crystal, space group, case, theory, remark, result
rutile tin dioxide, P42/mnm, tin-site boron (B_Sn), r2SCAN with HSE06 band edges, the host's gap may be too narrow; the carriers probably lie mostly on the host's atoms; this method missed its lab check, transition level above valence band (+3/+2) 0.42 eV; transition level below conduction band (+3/+2) 2.44 eV
ordered Hf0.5Zr0.5O2, P21, "hafnium-site titanium (Ti_Hf), an ordered alloy", r2SCAN with HSE06 band edges, less sure for a partly filled d or f shell; the host's gap may be too narrow; this method missed its lab check, transition level above valence band (0/-1) 3.99 eV; transition level below conduction band (0/-1) 1.72 eV; transition level above valence band (-1/-2) 4.89 eV; transition level below conduction band (-1/-2) 0.82 eV
α-Al2O3, R-3c, Sb on Al's site, r2SCAN with HSE06 band edges, a charge may not be stable; an unsure finite-size correction; the host's gap may be too narrow, transition level above valence band (-2/-4) 8.00 eV; transition level below conduction band (-2/-4) 0.11 eV
2H-tungsten disulfide, -, tungsten-site gadolinium (Gd_W), HSE06, a charge may not be stable; not checked against measurements; 4f levels left out, transition level above valence band (-2/-3) 1.56 eV; transition level below conduction band (-2/-3) 0.03 eV